alpha-Sn [Fd-3m], Y substituting for Sn, 1 in 32; hybrid DFT (HSE06) (remark: doubtful); density of states within about 0.4 eV of the Fermi energy 0.192 states/eV per atom
AuIrLa3 [#63], neutral iridium-on-lanthanum antisite defect (Ir_La) (4-fold site), cell size N_atoms = 30; r2SCAN+SOC; density of states within about 0.4 eV of the Fermi energy 0.818 states/eV per atom